At the r²SCAN level, Mg4Pd2Pt [R-3m] shows a ΔE_f of -0.65 eV atom⁻¹.
At the r²SCAN level, the vanadium gallium germanide V9GaGe2 [Pmmm] shows a ΔE_f of -0.33 eV atom⁻¹.
At the r2SCAN+rVV10 level, SiS [Cmc21] shows a ΔE_f of -0.49 eV atom⁻¹.
At the r²SCAN level, the barium bismuth fluoride BaBiF7 [P21/c] shows a ΔE_f of -2.81 eV atom⁻¹.